DFT results

Formula  Space group  System  Method  Remark  Result
FeNiSr4Ge2O12  P4/mmm  neutral O vacancy (V_O), O-rich  DFT (r2SCAN)  -  formation energy 0.47 eV
NiGe2 (nickel digermanide)  P4/mbm  (101) surface, no spin  DFT (r2SCAN)  -  work function 4.68 eV
B17PN18  P-6m2  -  HSE06+D3  -  calculated band gap 3.95 eV
Ir2Ba7O12  R32  -  DFT (r2SCAN)  -  volume 17.7 Å³/atom
SnZnAg2Te2S2  Fmm2  -  r2SCAN+rVV10  -  volume 26.8 Å³/atom
YBi2O4Cl  P4/mmm  -  the study of doping limits (r2SCAN, against HSE06's band edges)  -  p-type doping limit above the valence-band top 0.95 eV; n-type doping limit below the conduction-band bottom -0.77 eV
Li3SiS  R-3m  -  hybrid DFT (HSE06)  -  calculated least direct gap 2.40 eV
NbCsTeO6  P4122  -  DFT (r2SCAN)  -  formation energy -2.08 eV/atom
Al3GaCuLi3Ge8N16  P1  (001) surface  DFT (r2SCAN)  may be polar  surface energy 2.16 J/m2
Mg4Bi2O9  P-3c1  -  the study of doping limits (r2SCAN, against HSE06's band edges)  -  p-type doping limit above the valence-band top 1.42 eV
GaMoGe  P3212  -  DFT (r2SCAN)  -  formation energy -0.14 eV/atom
Au3W8Ti4  I4/mmm  -  DFT (r2SCAN)  -  formation energy -0.20 eV/atom
Th2CN  R-3m  -  hybrid DFT (HSE06)  -  volume 18.2 Å³/atom
Li7Ag5Sc4Sn4O20  C2/m  (13-1) surface  r2SCAN+rVV10  -  surface energy 1.33 J/m2
Ag2Te3O8  P-1  -  hybrid DFT (HSE06)  -  calculated least direct gap 3.62 eV; calculated band gap with spin-orbit coupling 3.48 eV
Cs4AsO3  R-3m  -  r2SCAN+rVV10  -  volume 37.4 Å³/atom
NiLuB4  I4/mmm  -  DFT (r2SCAN)  -  formation energy -0.60 eV/atom
BeMoN2  R3m  -  hybrid DFT (HSE06)  -  calculated least direct gap 1.91 eV
Pt3Au  R3m  -  DFT (r2SCAN)  the magnetic order is undecided  largest atomic moment 0.29 μB; magnetisation 0.11 T; size of the spin polarisation at Fermi level 19 %; lead of parallel spins over the best other order 2 meV per magnetic atom
CsPtGa2  R-3m  -  DFT (r2SCAN)  -  density 7.02 g/cm³; energy above competing phases -20 meV/atom; cohesive energy 3.50 eV/atom; states at Fermi level 0.29 per eV per atom
HfGd2SrO6  Cmc21  -  DFT (r2SCAN)  -  volume 15.2 Å³/atom
HfZnAsN  R-3m  -  DFT (r2SCAN)  -  density 8.80 g/cm³; cohesive energy 4.87 eV/atom
MgBaSi4O10  P4/ncc  -  DFT (r2SCAN)  with most of the surface rearranged  elongation of the equilibrium shape 1; sphericity of the equilibrium shape 0.85
PaO(OH)3·2H2O  C2  no spin  r2SCAN+rVV10  -  volume 9.8 Å³/atom